DFT-r2SCAN gives a Sr dopant on a K site (9-fold site) in K2HZnSbS4 in P-1, triclinic (1 out of 8) an a of 7.092 Å, a b-axis lattice constant of 7.245 Å, a unit-cell edge length c of 8.660 Å, an average nearest-neighbor distance at the 9-coordinate dopant site of 3.267 Å and a relative variation of the volume per atom of -2.500 %. PBEsol+DMFT predicts that a Zn dopant on a Cu site (site 1 of 3) in Cu3Mo2O9 in P-1, triclinic (1 out of 6) has a largest paramagnetic-state d-shell local moment at long times of 0.839 μ_B and a largest equal-time local magnetic moment of any d shell of 0.942 μ_B. PET-MAD-S 1.6 (machine-learned potential) gives a neutral vacant Ag site (3-fold site) in Ag5Pb2O6 in P-31m, trigonal (26-atom cell, μ_i = μ_i(pure element)) a ΔE_f of 0.52 eV. OFR2 gives Rh2Pd7 in P-31m, trigonal a density of electronic states g(E) within roughly 0.4 eV on either side of the Fermi level of 1.742 states/eV per atom. DFT-HSE06 predicts that a N dopant on a S site (site 1 of 6) in Hg2Zn5S6Se in Cm, monoclinic (with 8.33% nitrogen) has a computed maximum bandgap in the neighbourhood of the Fermi energy of 1.705 eV and a computed energy gap between occupied and unoccupied states of 0.000 eV. DFT (LDA) predicts that monoclinic tungsten trioxide in P21/c, monoclinic has a computed maximum bandgap in the neighbourhood of the Fermi energy of 1.660 eV and a computed energy gap between occupied and unoccupied states of 1.660 eV. Experiment gives it a band gap of 2.8 eV (n-type). r2SCAN+SOC gives a Hg dopant on a Ga site in RhCoZnGa in F-43m, cubic (1 out of 8) (remark: doubtful) a substitution energy of 2.25 eV. DFT-HSE06 predicts that Pd7Cu2 in C2/m, monoclinic has a mean atomic volume of 14.3 Å³ per atom.